{"formula": "Sr3Pd3Ga2Sn", "sg": "Imm2, no. 44", "xc": "DFT (PBEsol)", "computed bandgap energy [eV]": 0.00}
{"formula": "Sr4NbSb3O14", "sg": "Cm", "case": "-1% biaxial strain in the (001) plane", "xc": "HSE06 hybrid DFT", "computed bandgap energy [eV]": 2.47}
{"formula": "scandium dioxide", "sg": "C2/m, no. 12", "case": "-1.2% biaxial strain in the (001) plane", "xc": "r²SCAN+D3(BJ)", "computed bandgap energy [eV]": 3.89}
{"formula": "ordered Ga0.5Sc0.5N", "sg": "P-3m1, no. 164", "xc": "r²SCANh", "computed bandgap energy [eV]": 3.04}
{"formula": "Co2FePtNi2", "sg": "P4mm, no. 99", "xc": "PBEsol+SOC", "computed bandgap energy [eV]": 0.00}
{"formula": "WAs", "sg": "I41md", "xc": "HSE06 hybrid DFT", "computed bandgap energy [eV]": 0.00}
{"formula": "LiCrTe2", "sg": "P-3m1, no. 164", "case": "spins 120° spiral", "xc": "DFT (PBEsol)", "remark": "doubtful: the gap is so narrow that the bands may be crossed or inverted", "computed bandgap energy [eV]": 0.12}
{"formula": "NaLuRhSb", "sg": "P-42m, no. 111", "xc": "mBEEF", "computed bandgap energy [eV]": 0.00}
{"formula": "CoCrH6", "sg": "R-3, no. 148", "xc": "HSE06 hybrid DFT", "computed bandgap energy [eV]": 1.34}
{"formula": "Ta4Co7Ag", "sg": "R-3m, no. 166", "case": "-1% uniaxial strain along [1-100]", "xc": "HSEsol", "computed bandgap energy [eV]": 0.00}
{"formula": "Ni5InCu4Bi2", "sg": "Cm", "xc": "r2SCAN meta-GGA", "computed bandgap energy [eV]": 0.00}
{"formula": "CaLaGdCu6", "sg": "P-6m2", "xc": "HSE06 hybrid DFT", "computed bandgap energy [eV]": 0.00}